DFT results

Within HSE06+SOC, holes in AlGaMgSe3Te [P1, #1] is found to have a maximum PF/τ at room temperature of 16 ×10¹⁰ W/(m K² s), a maximum PF/τ at 600 K of 32 ×10¹⁰ W/(m K² s) and a maximum PF/τ at 900 K of 38 ×10¹⁰ W/(m K² s). Within PBEsol+SOC, BHf4N3 [Pm-3m, #221] is found to have a total e–ph coupling constant of 0.52, a relative contribution of the three lowest phonon branches to λ of 26 %, a superconducting Tc of 2.2 K, an anisotropic superconducting transition temperature of 2.6 K, a critical temperature Tc estimated with McMillan's equation of 2.8 K and a Tc (Allen-Dynes) of 2.8 K. The S 2p3/2 core level of barium silver sulfide (BaAg2S2) [P-3m1, #164] was studied in HSE06 hybrid DFT, where its EB measured from E_VBM equals 160.12 eV. the Co-Ga compound CoGa3 [P42/mnm, #136] was studied in r2SCAN meta-GGA, where its phonon cutoff frequency equals 330 cm^-1, its DOS-weighted average phonon frequency ωav equals 165 cm^-1, its Debye temperature θD from the average phonon frequency equals 317 K, its largest frequency gap in the phonon band structure equals 0 cm^-1, its phonon zero-point energy EZP equals 30.8 meV per atom and its specific heat capacity at constant volume cV (T = 298 K) equals 0.349 J g⁻¹ K⁻¹. Within HSE06+SOC, holes in Sr2GeN2 [Cmce] is found to have a thermoelectric power at 600 K and a carrier density of 1e+18 cm⁻³ of -12 μV K⁻¹, a thermoelectric power at 600 K and a carrier density of 1e+19 cm⁻³ of -1 μV K⁻¹, a thermoelectric power at 600 K and a carrier density of 1e+20 cm⁻³ of 70 μV K⁻¹ and a thermoelectric power at 600 K and a carrier density of 1e+21 cm⁻³ of 40 μV K⁻¹. Cs3W2Cl9 [P63/mmc] (at 300 K) was studied in r²SCAN+U+rVV10, where its upper cut-off frequency enclosing 50% of the integrated spectral thermal conductivity κ(ω) for 100 nm grains equals 26 cm^-1 and its upper cut-off frequency enclosing 90% of the integrated spectral thermal conductivity κ(ω) for 100 nm grains equals 45 cm^-1. ZnMnIn2O6 [R3] was studied in r²SCAN+U and HSE06, where its maximum longitudinal piezoelectric coefficient e33* equals 2.19 C/m², its largest longitudinal piezoelectric modulus d equals 10.3 pC/N, its highest piezoelectric d constant for shear deformation equals 15.2 pC/N, its hydrostatic piezoelectric strain coefficient (magnitude) equals 10.6 pC/N, its largest longitudinal piezoelectric voltage constant equals 59.1 mV m/N and its maximum thickness-mode electromechanical coupling coefficient k_t² equals 11.4 %. molybdenum ferrite [C2/m, #12] was studied in r²SCAN+U, where its one-dimensional rms displacement of Fe atoms at 0 K equals 0.040 Å, its one-dimensional rms displacement of Mo atoms at 0 K equals 0.033 Å and its one-dimensional rms displacement of O atoms at 0 K equals 0.054 Å. BiClO3Se [P212121, #19] was studied in r2SCAN meta-GGA, where its C44 equals 27.2 GPa, its C55 equals 24.6 GPa and its C66 equals 21.1 GPa. Within r2SCAN meta-GGA, sigma-phase AlTa2 (300 K) is found to have a wavenumber below which vibrational modes carry 50% of the heat current of 73 cm^-1 and a wavenumber below which vibrational modes carry 90% of the heat current of 122 cm^-1. The O 1s core level of Na2Si3O7·H2O [P21/c] (reference: IrO2, in space group 136) was studied in r2SCAN meta-GGA, where its EB measured from E_VBM equals 529.75 eV, its binding energy shift ΔEB equals -0.25 eV, its initial-state contribution to the binding energy shift equals -3.62 eV and its core-hole screening contribution to the binding energy shift equals 3.37 eV. Within r²SCAN+rVV10, cesium gallium sulfide (CsGa3S5) [P21/c, #14] is found to have a vibrational Helmholtz energy A_vib at 50 K of 38 meV per atom, a vibrational Helmholtz energy A_vib at 100 K of 33 meV per atom, a vibrational Helmholtz energy A_vib at 200 K of 14 meV per atom, a vibrational Helmholtz energy A_vib at 298 K of -15 meV per atom, a vibrational Helmholtz energy A_vib at 600 K of -144 meV per atom and a vibrational Helmholtz energy A_vib at 1000 K of -375 meV per atom. MgScMoO4 [Imma] was studied in r²SCAN+U, where its vibrational Helmholtz energy A_vib at 50 K equals 70 meV per atom, its vibrational Helmholtz energy A_vib at 100 K equals 69 meV per atom, its vibrational Helmholtz energy A_vib at 200 K equals 62 meV per atom, its vibrational Helmholtz energy A_vib at 298 K equals 49 meV per atom, its vibrational Helmholtz energy A_vib at 600 K equals -27 meV per atom and its vibrational Helmholtz energy A_vib at 1000 K equals -184 meV per atom. Within HSE06 hybrid DFT, the Se 3d5/2 core level of cubic zinc monoselenide is found to have an EB measured from E_VBM of 52.57 eV. Within r2SCAN meta-GGA, CuPt-ordered InGaP2 [R3m] (at 600 K) is found to have a lattice thermal conductivity κL of 18 W/(m·K), a phonon thermal conductivity of the isotopically pure crystal of 18 W/(m·K), a lattice thermal conductivity including grain-boundary scattering (100 nm grains) of 8.2 W/(m·K), a lattice contribution to the thermal diffusivity of 10 mm²/s, a volumetric heat capacity at constant volume of 1.75 MJ/(m³ K) and a heat-capacity-weighted anharmonic linewidth-to-frequency ratio in percent of 1.2. potassium neodymium iridium oxide (K2Nd2IrO7) [R-3c, #167] was studied in HSE06 hybrid DFT, where its ε∞ equals 4.49, its RI equals 2.12, its birefringence magnitude equals 0.143, its reflectance in the transparent region below the gap equals 0.129 and its electronic polarizability volume equals 22.7 Å³ per formula unit.